{"compound": "an extra La atom in amorphous La2Si2O7", "system": "charge +3, Fermi level at mid-gap, mean over cells' lowest sites", "method": "DD-PBE0 on r2SCAN geometries", "remark": "not checked against measurements; a learned potential made the glass", "solution energy with a gas-phase La atom as reference [eV]": -9.14}
{"compound": "V2AlC", "space_group": "P63/mmc", "system": "vanadium-site In", "method": "RPBE on r2SCAN geometries", "remark": "not checked against measurements", "heat of solution of indium (references: bulk In and bulk V) [eV]": 4.02}
{"compound": "gaseous C16H36N2O2Sb2 (SMILES CC(C)(C)[O][Sb]12=[Sb]([O]C(C)(C)C)([N]1C(C)(C)C)[N]2C(C)(C)C)", "system": "from the crystal with space group P21/c, 2 formula units per primitive cell", "method": "rev-vdW-DF2", "electric dipole moment [D]": 0.00, "lowest harmonic frequency [cm^-1]": 18, "d_avg(Sb–O) [Å]": 2.024, "d_avg(Sb–N) [Å]": 2.054, "mean Sb-Sb bond length [Å]": 3.182}
{"compound": "rutile TiO2", "space_group": "P42/mnm", "system": "Hg on Ti's site, net spin 1 μB at charge +1 and 0 μB at charge 0", "method": "HSE06", "remark": "one charge is never the lowest (negative U); depends on the cell's size", "generalized coordinate change ΔQ, charge states +1/0 [amu^½ Å]": 2.29, "ΔR_max between charge states +1 and 0 [Å]": 0.14}
{"compound": "gaseous CClI2", "system": "name: chlorodiiodomethyl radical", "method": "binary-encounter-Bethe (BEB) theory on G0W0 levels//ωB97X-D3(BJ)", "remark": "not checked against measurements", "total electron-impact ionization cross section Q_ion(10 eV) [Å²]": 0.276, "total electron-impact ionization cross section Q_ion(12 eV) [Å²]": 1.67, "total electron-impact ionization cross section Q_ion(15 eV) [Å²]": 4.36, "total electron-impact ionization cross section Q_ion(20 eV) [Å²]": 8.40, "total electron-impact ionization cross section Q_ion(30 eV) [Å²]": 13.2, "total electron-impact ionization cross section Q_ion(50 eV) [Å²]": 16.1}
{"compound": "shorted Hf0.5Zr0.5O2-based FeCAP (Pca21 phase, (111) orientation) with Pt(111) electrodes", "system": "6 cation planes thick, ordered alloy, fcc Pt strained to fit the film, abrupt single-domain model, polarization counted from cubic fluorite, with 1/2 O removed for each outermost cation at its top interface", "method": "PBEsol on r2SCAN+rVV10 geometries", "remark": "not checked against measurements; an electrode reconstructed", "ΦBn(P↑) − ΦBn(P↓), averaged over both interfaces [eV]": 0.06, "excess energy of the P↑ state over the P↓ state [J m-2]": 0.06}
{"compound": "clean GaP(110)", "system": "reaction Bi(CH3)3(g) → Bi(CH3)2* + CH3* (dissociative adsorption; Bi(CH3)2 goes to the P atom and CH3 to the Ga atom) at two bonded surface atoms (bare Ga and bare P), 1.25 nm² cell", "method": "transition-state theory on rev-vdW-DF2//r2SCAN+rVV10", "remark": "r2SCAN+rVV10 missed its lab check on barriers", "log10 of the gas-surface reaction rate per available site (s⁻¹) at a reactant partial pressure of 1 Torr and 400 °C": -1.4, "log10 of the gas-surface reaction rate per available site (s⁻¹) at a reactant partial pressure of 1 Torr and 550 °C": -0.9, "log10 of the gas-surface reaction rate per available site (s⁻¹) at a reactant partial pressure of 1 Torr and 700 °C": -0.6, "base-10 log of the elementary-step rate constant, in s⁻¹, from the adsorbed initial state at 400 °C": 4.3, "base-10 log of the elementary-step rate constant, in s⁻¹, from the adsorbed initial state at 550 °C": 5.8, "base-10 log of the elementary-step rate constant, in s⁻¹, from the adsorbed initial state at 700 °C": 6.7}
{"compound": "gas-phase abstraction Sc(Me-amd)3 + H → Sc(CH3NC(CH3)NCH2)(Me-amd)2 + H2", "system": "Me-amd: N,N'-dimethylacetamidinate", "method": "transition-state theory with Eckart tunneling on ωB97M-V//ωB97X-D3(BJ)", "remark": "not checked against measurements", "base-10 logarithm of the limiting high-pressure rate constant k∞ in cm³ molecule⁻¹ s⁻¹ at 100 °C": -12.0, "base-10 logarithm of the limiting high-pressure rate constant k∞ in cm³ molecule⁻¹ s⁻¹ at 200 °C": -11.6, "base-10 logarithm of the limiting high-pressure rate constant k∞ in cm³ molecule⁻¹ s⁻¹ at 300 °C": -11.4, "base-10 logarithm of the limiting high-pressure rate constant k∞ in cm³ molecule⁻¹ s⁻¹ at 400 °C": -11.2}
{"compound": "In-Zn-O in the amorphous phase (In:Zn at. ratio 5:1)", "system": "O atom (of those within 4 Å) whose 1s level changes most at an O vacancy (charge 0)", "method": "r2SCAN with half a core hole", "remark": "such values missed their lab check; a learned potential made the glass; most sites may ionize in a larger cell; some sites aren't minima in HSE06; some sites include a lasting rearrangement of the glass", "21-site average of the O K-shell photoabsorption threshold Eth (0.25 Mb crossing, 1 eV smearing, calibrated to the experimental ZnO peak position) [eV]": 531.11, "minimum O K-edge absorption onset over 21 sites (cross-section threshold 0.25 Mb, 1 eV broadening, calibrated to the measured ZnO peak) [eV]": 530.14, "upper end of the range of oxygen K-edge onsets across 21 sites (defined at 0.25 Mb, 1 eV spectral broadening, energy axis calibrated with the measured ZnO peak) [eV]": 531.61, "O K-edge NEXAFS onset scatter (1σ, N = 21 sites) [eV]": 0.33, "average O K-edge XAS onset for the 3 atoms with 2 In and 2 Zn nearest neighbors (σ_abs = 0.25 Mb, 1 eV broadening, calibrated against the measured peak of ZnO) [eV]": 531.33, "O K-edge onset for O bonded to 3 In (σ = 0.25 Mb, 1 eV broadening, calibrated to expt. ZnO peak, avg. of 4 sites) [eV]": 530.87}
{"compound": "reaction [Ru(NO3)(H2O)5]⁺ + NO3⁻ ⇌ [Ru(NO3)2(H2O)4] + H2O in water", "system": "ligand, in any protonation state: nitrate", "method": "LC-ωPBE-D3(BJ)/SMD//B3LYP-D4 with no outer waters", "remark": "the same calculation in ωB97M-V/SMD missed its lab check; the method's mean absolute error on like measurements is 10.4 log units", "log K for binding at 25 °C": 0.8}
{"compound": "Al7BN8", "space_group": "Cm", "system": "Ce on B's site, an ordered alloy", "method": "r²SCAN", "unpaired-spin count for q = +1": 0.0, "unpaired-spin count for q = 0": 1, "unpaired-spin count for q = -2": 1, "m_loc(Ce), q = 0, PAW-sphere projection [μ_B]": 0.94, "m_loc(Ce), q = -2, PAW-sphere projection [μ_B]": 0.87}
{"compound": "hydroxylated monoclinic HfO2 (-111) with terminal and bridging OH densities of 2.3 and 2.3 nm⁻² respectively", "system": "reaction OH* + EtOH → OEt* + H2O (surface group's replacement), 1.31 nm² supercell", "method": "r2SCAN+rVV10", "remark": "the saddle covers only part of the step", "change in outward dipole moment per cell from the initial surface to the transition state [e Å]": 0.26}
{"compound": "In-Ga-O in the amorphous phase (In:Ga at. ratio 1:2)", "system": "O atom (bonded to 2 In and 1 Ga at 1.82 to 2.12 Å), quenched sample no. 6, free of defects", "method": "HSE06 on r2SCAN geometries", "remark": "such values missed their lab check; a learned potential made the glass", "C_Q(¹⁷O) [MHz]": 5.19}
{"compound": "gas-phase ligand exchange between Co(acac)2 and SiCl4 yielding Co(acac)Cl and SiCl3OC(CH3)(CHC(CH3)(O))", "system": "acac: acetylacetonate", "method": "ωB97X-D3(BJ)", "ΔrS(298 K, 1 bar) [J/(mol K)]": 26.9, "ΔZPE_rxn [kJ/mol]": 1.6}
{"compound": "In-Zn-O in the amorphous phase (In:Zn at. ratio 1:5)", "system": "O atom (neighbours Zn at 1.91 Å (which has 3 O), Zn at 1.98 Å (4 O), Zn at 2.05 Å (4 O), In at 2.27 Å (5 O); 1.65 Å from the defect) at an O vacancy (charge +2; the missing O was bonded to 4 Zn; nearest metals Zn at 1.9 Å, Zn at 2.2 Å, Zn at 2.5 Å, Zn at 2.5 Å and Zn at 3.3 Å), 1 eV smearing, energy calibration from the experimental ZnO peak position", "method": "r2SCAN with a full core hole", "remark": "not checked against measurements; a learned potential made the glass", "cross section at the 1st of 4 maxima in the O K-edge NEXAFS spectrum [Mb]": 1.20, "O K-edge XANES peak height (absolute cross section, 2nd of 4 peaks) [Mb]": 0.69, "O K-edge NEXAFS cross section at the 3rd of 4 maxima [Mb]": 0.44, "O K-edge XAS peak cross-section (peak 4 of 4) [Mb]": 0.46}
{"compound": "OH-terminated α-cristobalite SiO2(101) with 4.9 OH nm⁻² as single silanols", "system": "reaction O-Ge(OMe)3* + Se(SiMe3)2 → O-Ge(OMe)2(Se(SiMe3))* + SiMe3(OMe) (ligand swap with a co-reactant; following O-H* + Ge(OMe)4 → O-Ge(OMe)3* + MeOH; the grafted Ge is bonded to one O of the surface), 1.63 nm² supercell", "method": "HSE06-D3(BJ)//r2SCAN+rVV10 with a ωB97M-V cluster correction", "remark": "not checked against measurements", "adsorption energy prior to reaction (negative values indicate binding) [eV]": -0.74, "energy of the separated products relative to the separated reactants [eV]": -1.00, "reaction energy ΔEr before product desorption, referenced to the separated reactants [eV]": -1.52, "gaseous product desorption energy [eV]": 0.53}
{"compound": "F-43m InAs host with calcium incorporated at 3.12% of the indium lattice positions (5.6×10²⁰ cm⁻³)", "system": "periodic impurity array (q = 0), undoped r2SCAN+rVV10 latt. params., w/o SOC", "method": "r²SCAN", "remark": "not checked against measurements", "number of valence-band holes per acceptor": 1}
{"compound": "V_O defect in the interface region of a-La2O3 on a-SiO2", "system": "distance to interface 2 = 4.0 Å, in a-La2O3, La coordination number 4", "method": "HSE06", "remark": "one site in one model", "net spin moment of the cell at charge -1 [μ_B]": 1, "smallest La-La interatomic distance across the vacant site (charge state -1) [Å]": 3.80, "Hirshfeld spin moment of the La atom carrying the most spin, charge state -1 [μ_B]": 0.34}
{"compound": "elementary step RhCl3* → RhCl2* + Cl* on RhAl(110) (Al/Rh termination) precovered with 5.9 Cl nm⁻²", "system": "surface cell area 1.01 nm²", "method": "harmonic transition-state theory on rev-vdW-DF2", "remark": "this method missed its lab check on clean surfaces' barriers; an adsorbed state may be short-lived; the saddle has no imaginary mode on a rigid slab; may be too fast, as any rise to the separated fragments isn't counted", "log₁₀ of the forward rate constant kf (s⁻¹) at 200 °C": 12.0, "log₁₀ of the forward rate constant kf (s⁻¹) at 300 °C": 12.1, "log₁₀ of the forward rate constant kf (s⁻¹) at 400 °C": 12.2}
{"compound": "amorphous In-Ga oxide (In:Ga = 2:1)", "system": "O atom (bonded to 2 In and 1 Ga; 2.58 Å from the defect) at interstitial H (charge +1; as a hydroxyl; nearest metals In at 2.6 Å, Ga at 2.6 Å, In at 2.7 Å, In at 2.8 Å and In at 3.5 Å)", "method": "HSE06 on r2SCAN geometries", "remark": "such values missed their lab check; a learned potential made the glass", "C_Q(¹⁷O) [MHz]": 3.83}
{"compound": "Mo", "space_group": "Im-3m", "system": "interstitial-interstitial B–C complex, supercell size: 108 sites", "method": "PBEsol on rescaled r2SCAN geometries", "remark": "not checked against measurements; the interaction reaches far, so further shells and periodic images may matter; only an order of magnitude, with no vibrational entropy", "log10 of the equilibrium association constant K = [XY]/([X][Y]) in dilute solution at 100 °C (pair and free-solute concentrations per host atom)": 6.1, "log10 of the equilibrium association constant K = [XY]/([X][Y]) in dilute solution at 400 °C (pair and free-solute concentrations per host atom)": 3.6}
{"compound": "interstitial oxygen near the 4H-SiC(1-100)/SiO2 interface", "system": "0.0 Å into the 4H-SiC from interface 2, bonded to 2 Si at charge +1, bonded to 2 Si at charge -2", "method": "HSE06", "remark": "one site in one model; the defect moves or rebonds away from this site", "net spin moment of the cell at charge +1 [μ_B]": 1, "d_min of the O atom (bond to Si, q = +1) [Å]": 1.618, "partial charge of the oxygen atom from intrinsic atomic orbitals, charge state +1 [e]": -0.89, "Hirshfeld spin moment of the C atom carrying the most spin, charge state +1 [μ_B]": 0.21}
{"compound": "diamond cubic Si", "system": "defect pair of a substitutional Te dopant and a substitutional In dopant, charge 0, spin 1/2, about C3v symmetry, nucleus: Si with 4 Si at 2.35 to 2.36 Å, 5.75 Å from the atom with the most spin, mean of 3 alike", "method": "HSE06", "remark": "the cell is far too small for this state", "spin density integrated over the atom's Voronoi cell [electrons]": 0.004, "s-orbital spin population in the atom's PAW sphere [electrons]": 0.002}
{"compound": "bixbyite In2O3", "space_group": "Ia-3", "system": "O-site Te, M_tot = 1 μ_B at q = +1, M_tot = 0 μ_B at q = 0", "method": "HISS", "remark": "one charge is never the lowest (negative U); the host also self-traps holes; such barriers missed their lab check, and real ones can be far lower", "Marcus activation energy for hole capture by the defect in charge state 0 [eV]": 0.33}
{"compound": "amorphous In-Ga oxide (In:Ga = 3:1)", "system": "O atom (bonded to 3 In; 3.87 Å from the defect) at an O vacancy (charge +2; the missing O was bonded to 3 In and 1 Ga; nearest metals In at 2.0 Å, In at 2.0 Å, Ga at 2.2 Å, In at 2.6 Å and Ga at 3.7 Å)", "method": "r²SCAN", "remark": "such values missed their lab check; a learned potential made the glass", "C_Q(¹⁷O) [MHz]": 4.86, "η (EFG)": 0.44}
{"compound": "an O vacancy holding one H in amorphous In-Ge oxide (In:Ge = 5:1)", "system": "charge 0, with H bonded to In at 1.89 Å, In at 2.03 Å, and 2.74 Å from the nearest O", "method": "r²SCAN", "remark": "a learned potential made the glass", "H Bader charge [e]": -0.44}
{"compound": "reaction Ru(Me-amd)2(CO)2* → Ru(CH3NC(CH3)NCH2)(Me-amd)(CO)2* + H* on Ru(0001) precovered with 12.6 Si per nm²", "system": "1.59 nm² cell, Me-amd: N,N'-dimethylacetamidinate", "method": "RPBE//rev-vdW-DF2", "remark": "this method puts whole depositions too far uphill; the surface itself rearranges; an adsorbed state may be short-lived; the layer rearranges into a higher form than its reference, and a lower one may exist; the layer has a lower arrangement that the search missed; the search may have missed a lower arrangement of the layer", "ΔrE for separately adsorbed species [eV]": -0.50}
{"compound": "low-density amorphous InGaZnO4 (mass density 4.75 g/cm³) containing an H_i defect", "system": "168-atom model no. 4", "method": "DD-PBE0 + transition-state theory with r2SCAN prefactors", "remark": "a learned potential made the glass; the activation energy is too high, to judge by measurements", "log₁₀ D_eff (cm² s⁻¹) at 100 °C, accounting for trapping in charge state -1, with the Fermi level at the conduction-band minimum": -25.9, "log₁₀ D_eff (cm² s⁻¹) at 200 °C, accounting for trapping in charge state -1, with the Fermi level at the conduction-band minimum": -20.6, "log₁₀ D_eff (cm² s⁻¹) at 300 °C, accounting for trapping in charge state -1, with the Fermi level at the conduction-band minimum": -17.1, "log₁₀ D_eff (cm² s⁻¹) at 400 °C, accounting for trapping in charge state -1, with the Fermi level at the conduction-band minimum": -14.7}
{"compound": "reaction Ni(Me-amd)2* → Ni(Me-amd)* + Me-amd* on Al/Ni-terminated NiAl(110) precovered with 2.4 Me-amd per nm²", "system": "1.64 nm² cell, Me-amd: N,N'-dimethylacetamidinate", "method": "r2SCAN+rVV10//rev-vdW-DF2", "remark": "the same calculation in rev-vdW-DF2 missed its lab check on clean surfaces' barriers; an adsorbed state may be short-lived; the barrier may be far too high, as the path may not begin at the reactant's lowest pose; the saddle has no imaginary mode on a rigid slab", "ETS − EIS, with the adsorbed reactant as initial state [eV]": 0.66}
{"compound": "initially bare ZrN(100), after adsorbing 9.5 Br per nm²", "system": "0.84 nm² cell", "method": "r2SCAN+rVV10", "remark": "from a provisional projection", "average ICOHP of the Br-Zr bonds for added Br coordinated to 2 Zr [eV]": -3.05, "avg. Br-Zr bond order from ICOBI, added Br on 2 Zr": 0.58}
{"compound": "amorphous Ga2O3", "system": "Ga atom (bonded to 4 O; 2.88 Å from the defect) at interstitial H (charge -1; as a hydroxyl; nearest metals Ga at 2.4 Å, Ga at 2.4 Å, Ga at 2.9 Å, Ga at 3.3 Å and Ga at 3.4 Å)", "method": "r²SCAN", "remark": "such values missed their lab check; a learned potential made the glass; metals trap two of the electrons; includes a lasting rearrangement of the glass", "⁷¹Ga C_Q [MHz]": 13.8, "η (EFG)": 0.59}
{"compound": "β-Si3N4(0001) (6.0 NH2/nm², 6.0 NH/nm²)", "system": "C atom (in C4H13N2Si; bonded to 3 H and C; one of 2 alike) of the adsorbed product of the step N-SiH2(NEt2)* + NH2 → N-SiH(NH2)(NEt2)* + H (earlier: SiH2(NEt2)2 binds at N-H and loses NEt2 as HNEt2), coverage = 0.67/nm2", "method": "r2SCAN ΔSCF on r2SCAN+rVV10 geometries", "remark": "its lab check passed, but had no case like this; the product may have lower forms", "C 1s binding energy (referenced to the vacuum level of the adsorbate-free surface, calibrated to one measured line) [eV]": 289.25}